First-principles data

At the RPBE level, diffusion of the pair of substitutional Mg and a vacancy on Si sites along the (114)[1-10] symmetric tilt grain boundary in C11b MoSi2 (remark: not checked against measurements; may be too low, as the bulk's cell is small) shows a defect segregation energy with respect to bulk MoSi2 (negative = bound) of -3.88 eV.